Relaxed structures from a DFT study of the aqueous oxidation of the Ge-Sn bond of GeF3-SnH3 (a cluster model of GeSn) by peracetic acid; 3 further explicit waters, multistep oxidation

They can include metastable forms and fragments. Learned potentials proposed many of the starting structures.

An intermediate (2 C, 3 F, 1 Ge, 13 H, 6 O and 1 Sn atoms, singlet), relaxed in B3LYP-D4 in a continuum of water:
26
pbc="F F F"
F -2.223 2.763 2.868
Ge -1.438 1.204 2.244
F -1.017 2.057 0.561
F -3.075 0.596 1.529
Sn 0.642 -2.606 0.725
O 1.357 3.214 0.361
O 1.863 2.46 -0.743
C 2.352 1.241 -0.385
C 2.941 0.55 -1.576
O 2.303 0.814 0.746
O -0.89 -1.938 -0.587
O -0.582 0.432 -1.577
O -3.272 -1.846 0.444
H 0.507 -1.533 2.031
H 0.082 -4.187 0.985
H 1.977 -2.425 -0.301
H 0.437 2.849 0.464
H 2.718 1.076 -2.512
H 2.551 -0.477 -1.609
H 4.032 0.499 -1.433
H -0.759 -1.011 -0.99
H -1.823 -1.945 -0.181
H -0.771 1.064 -0.85
H -1.246 0.617 -2.259
H -3.264 -0.969 0.895
H -3.403 -2.498 1.15
